## monoclinic SnGeO4 (space group P21/c, no. 14)
HSE06@PBE results
calculated direct band gap: 2.848 eV

## rhombohedral GaInSbP (space group R3m, no. 160)
SevenNet-l3i5 (machine-learned potential) results
bulk modulus: 44 GPa